DFT results

Calculations on neutral H$_{\mathrm{i}}$ in ZnCdMgS$_3$ (P3m1, trigonal) (calculated in a cell of 24 atoms) with DFT (LDA) (remark: doubtful) yield a net spin magnetisation per cell of 0.222 μB and a maximum spin magnetic moment on a single atom of 0.082 μB.
Calculations on Pd2Pt4Ge3 (Amm2) with PET-MAD-S 1.6 (machine-learned potential) yield an average volume per atom of 15 Å³/atom.
With rev-vdW-DF2, we obtain for MoSeTe (P63mc) a lattice parameter along the a axis of 3.421 Å, a c lattice constant of 13.54 Å, a density of 7.318 g/cm3, an average nearest-neighbor distance of 2.607 Å and an average interlayer spacing of 6.773 Å.
With DFT-PBEsol, we obtain for the (10-10) surface plane of Cr$_2$Hf (P6$_3$/mmc, hexagonal) (4.3-Å-thick slab) a mean density of states in a window of roughly ±0.2 eV centred on E$_F$ of 1.396 states/eV per atom.
In experiments on undoped LiCl (NaCl structure, Fm-3m), the band gap is 9.4 eV. With r2SCAN+rVV10, we obtain for Se$_{\mathrm{Cl}}$ in LiCl (Immm, orthorhombic) (1-in-27 doping, with +1.5% equibiaxial strain parallel to (110)) a calculated largest E$_g$ near the Fermi energy of 4.927 eV and a calculated HOMO-LUMO energy gap ΔE$_{HL}$ of 0.709 eV.
Calculations on the (11-20) surface plane of A7 Sb (8.7-Å-thick slab) with PET-MAD-S 1.6 (machine-learned potential) yield an E$_{surf}$ of 0.4 J m⁻².
With DFT (LDA), we obtain for neutral Zr$_{\mathrm{Hf}}$ in ZrHfC$_2$ (R-3m, rhombohedral) (calculated in a cell of 28 atoms) (remark: doubtful) a mean density of states in a window of roughly ±0.4 eV centred on E$_F$ of 0.146 states/eV per atom.
With MACE-MPA-0+D3(BJ) (machine-learned potential), we obtain for Al$_3$In$_3$Sb$_3$PAs$_2$ (Cm, monoclinic) an average volume per atom of 28 Å³/atom.
With PET-OMAD-S (machine-learned potential), we obtain for S$_{\mathrm{Se}}$ (next to 3 Ti) in PtTiSe$_4$ (P-3m1, trigonal) (substituted fraction x = 1/16) (remark: doubtful: it includes the strain energy of another functional's geometry) an energy of substitution of -0.3 eV.
With DFT-PBE, we obtain for a nanosheet of HfSSe a VBM depth below vacuum of 5.8 eV.
Experiment gives ZrO2 (phase not stated) an electron affinity of 2.4 eV. Calculations on the (010) surface of ZrO2 (Pca21) (15.2 Å film) with DFT (LDA) yield an electron affinity of 3.9 eV.
Calculations on Ga$_5$P$_4$Sb (Cm, monoclinic) with DFT-PBE yield a lattice parameter along the a axis of 6.916 Å, a lattice parameter b of 3.995 Å, a c lattice constant of 16.52 Å, a density of 4.368 g/cm3, an average nearest-neighbor distance of 2.407 Å and an average distance from Sb to its 4 nearest neighbors of 2.596 Å.
Calculations on the (10-10) surface plane of ZrCs$_2$F$_6$ (P-3m1, trigonal) (10.7-Å-thick slab) with SevenNet-0+D3(BJ) (machine-learned potential) yield an E$_{surf}$ of 0.3 J m⁻².
With DFT-PBE, we obtain for the (0 1 0) surface plane of orthorhombic CoTe$_2$ (Pnnm, orthorhombic) (15.7-Å-thick slab) a mean density of states in a window of roughly ±0.2 eV centred on E$_F$ of 0.558 states/eV per atom and a degree of spin polarisation around E$_F$ of 1.70 %.
With rev-vdW-DF2, we obtain for a nanosheet of FeMnTe$_2$ (P-4m2, tetragonal) (4 monolayers) an electron work function of 4.6 eV.
Calculations on a nanosheet of Bi$_3$SbTe$_6$ (Pm, monoclinic) (1-layer-thick film) with MACE-MPA-0+D3(BJ) (machine-learned potential) yield a heat of formation of -0.1 eV per atom.